LiBeN (No. 14), (0 0 1) surface, film thickness 4.7 Å
functional: HSE
surface formation energy: 2.62 J m⁻²

Y6PdPtAg4 (No. 139)
functional: MACE-MPA-0 (machine-learned potential)
speed of sound (shear waves, polycrystal): 2.006 km s⁻¹
elastic Debye temperature θ_D: 233.6 K

ordered Hf0.25Zr0.25Ti0.5S2 (No. 12), nanosheet, 2-layer
functional: r²SCAN+D3(BJ)
hole effective mass (harmonic mean over directions): 0.229 m_0

BaCoO2 (P3121), neutral Co vacancy, 36-atom cell, from the pure elements
functional: vdW-DF2
remark: doubtful: it includes the strain energy of another functional's geometry
E_f: -0.21 eV

Rb2CaSn2Se4 (No. 12), (1 0 0) surface, film thickness 7.7 Å
functional: r²SCAN
surface formation energy: 0.16 J m⁻²

Mg5NiO6 (No. 12), neutral missing O atom (VO) (site 2 of 2), 36-atom cell, chemical potentials of the pure elements
functional: HSE
remark: doubtful: it includes the strain energy of another functional's geometry
E_f: 6.37 eV

CuNb2O6 (P-1), Fe substituting for Cu, 1 in 4
functional: HSE
remark: not the ground state
ΔE_sub: -1.34 eV

NiHfAs2, (001) surface slab, thickness ≈ 13 Å, indices referred to the ordered cell, P substituted for the outermost As
functional: GGA-PBEsol
electronic density of states near the Fermi level (within about 0.2 eV): 0.519 states/eV per atom

Ga4PAsSb2 (Amm2), neutral Ga interstitial, 32-atom cell, from the pure elements
functional: SevenNet-0 (machine-learned potential)
E_f: 1.31 eV

Ca3Ga4Al2 (No. 12), neutral O at an interstitial site (O_i), 27-atom cell, chemical potentials of the pure elements
functional: LDA
remark: doubtful: it includes the strain energy of another functional's geometry
E_f: -4.73 eV

BN (F-43m), F substituting for N, 1 in 16
functional: r²SCAN
a-axis length: 3.645 Å
avg. dopant–NN distance (4 neighbors): 1.863 Å
volumetric strain based on volume per atom: 2.636 %

Zr5Si3N (No. 193), Sb dopant on a Si site (SbSi), on 1 of 12 sublattice sites
functional: LDA
remark: doubtful: it includes the strain energy of another functional's geometry
ΔE_sub: 0.45 eV

HfNb2CN2 (I4mm), (110) surface, 11.1 Å film
functional: r²SCAN
electronic density of states near the Fermi level (within about 0.2 eV): 0.250 states/eV per atom

Sr3HfNb2O9 (P4/mmm), neutral Sr vacancy (site 2 of 2), 30-atom cell, from the pure elements
functional: HSE
remark: doubtful: it includes the strain energy of another functional's geometry
E_f: 2.10 eV

CdOsF6 (No. 148)
functional: r²SCAN+rVV10
remark: doubtful: differences from other cells or methods may come from unequal k-meshes, smearings or other settings
max. atomic spin moment m_s: 1.203 μ_B

Ga3PSb2 (Pmm2), As substituting for Sb (site 3 of 3), 1 in 8
functional: HSE
computed largest energy gap near the Fermi level: 0.636 eV
computed HOMO-LUMO gap: 0.636 eV

MnBr2 (No. 186), nanosheet, 3-layer
functional: HSE
remark: doubtful
ionization energy: 7.10 eV

CoNiCu2 (No. 187), (11-20) surface, film thickness 7.4 Å
functional: HISS
remark: doubtful: it includes the strain energy of another functional's geometry
surface formation energy: 0.80 J m⁻²

ordered Hf4AuSi0.5Ge0.5C2 (No. 44)
functional: GGA-PBEsol
V/N: 15.7 Å^3/atom

NbFeSe2 (No. 14), nanosheet, 2-layer
functional: GAM
work function: 4.38 eV

NbOBr2, nanosheet
functional: GGA-PBEsol
ionization energy: 5.65 eV

tetragonal SrHfO3 (No. 140)
functional: r²SCAN+SOC
computed largest energy gap near the Fermi level: 4.543 eV
computed HOMO-LUMO gap: 4.543 eV
experiment: SrHfO3 (cubic perovskite, Pm-3m): band gap = 6.1 eV

Zr2TiS4Se2 (No. 8), neutral Se on the S site (SeS) (site 3 of 4), 36-atom supercell
functional: LDA
computed largest energy gap near the Fermi level: 0.202 eV
computed HOMO-LUMO gap: 0.202 eV

Ti3NbN4 (Pm-3m), Fe substituting for Ti, 1 in 12
functional: GGA-PBEsol
electronic density of states near the Fermi level (within about 0.4 eV): 0.446 states/eV per atom
electron spin polarization in an energy window around E_F: -6.37 %
max. atomic spin moment m_s: 2.975 μ_B